DFT results

Task: estimate the PBEsol result for the (100) surface of ScSeS in P21 (3.7 Å film) (remark: doubtful: the cell's symmetry or starting geometry may have kept it from a lower structure).
Answer: DOS near EF (about ±0.2 eV) 0.176 states/eV per atom

Task: estimate the HSEsol result for monoclinic Ta16Ru2C9 in C2/m, #12 (two dopants in close proximity) (remark: doubtful: it includes the strain energy of another functional's geometry).
Answer: pair interaction energy (negative = attractive) 0.258 eV

Q: What does PET-OMat-S (machine-learned potential) give for monoclinic Sn5Ge5Si6 in Cm, #8?
A: The compression modulus is 54 GPa.

Task: estimate the PBEsol result for tetragonal MnCoNi2 in P4/mmm, #123.
Answer: lattice parameter a 3.451 Å and c 3.551 Å

Task: estimate the LDA result for Ta replacing Ti in trigonal Hf2TiSiC4 in P3m1, #156 (1 of 4 replaced) (remark: doubtful: it includes the strain energy of another functional's geometry).
Answer: substitution energy E_sub 0.13 eV

Q: What does HSE06 give for a monoclinic KRuPb2O6(010) slab in P21/c, #14 (9.4-Å-thick slab) (remark: doubtful)?
A: The WF is 5.47 eV.

Q: What does optB86b-vdW give for In replacing Au in L12 AuCu3 in Pm-3m, #221 (1 of 8 replaced)?
A: The DOS near EF (about ±0.4 eV) is 0.305 states/eV per atom.

Task: estimate the r2SCAN result for Ge replacing Al in orthorhombic InAlS2 in Ima2, #46 (1 of 8 replaced).
Answer: net magnetic moment of the simulation cell (spin only) 1 μ_B and largest single-site spin moment (m_max) 0.173 μ_B

Q: What does HSE06 give for rhombohedral CoCuO3 in R-3, #148?
A: The DOS near EF (about ±0.2 eV) is 0.521 states/eV per atom.

Task: estimate the r2SCAN result for a neutral Rh antisite on the Ir site in tetragonal TaMnIrRh in I-4m2, #119 (32-atom cell, chemical potentials of the pure elements) (remark: doubtful: it relaxed to a cell whose proportions differ from the given one's by over 8%).
Answer: E_form 0.20 eV

Q: What does r²SCAN+rVV10 give for a tetragonal Pd2Al(001) slab in I4/mmm, #139 (14.8-Å-thick slab)?
A: The surface energy σ is 1.75 J/m2.

Q: What does SG4 give for a neutral Zn vacancy (site 3 of 3) in La2CuZn4Al3 in P-4m2 (30-atom cell, from the pure elements) (remark: doubtful: it includes the strain energy of another functional's geometry)?
A: The E_form is 1.37 eV.

Q: What does mBEEF give for tetragonal V2Te in P4/nmm, #129?
A: The DOS near EF (about ±0.4 eV) is 0.801 states/eV per atom.

Q: What does r2SCAN give for a rhombohedral Rb2AuCl(10-10) slab in R-3m, #166 (5.4-Å-thick slab)?
A: The electron affinity (EA) is 1.57 eV.

Q: What does r2SCAN give for an orthorhombic Cs2PbBrI3(100) slab in Immm, #71 (8.8-Å-thick slab)?
A: The ionization potential is 5.22 eV.

Task: estimate the TM result for monoclinic GaAl4P4As in Cm, #8 (remark: doubtful: it includes the strain energy of another functional's geometry).
Answer: formation energy per atom -0.47 eV atom⁻¹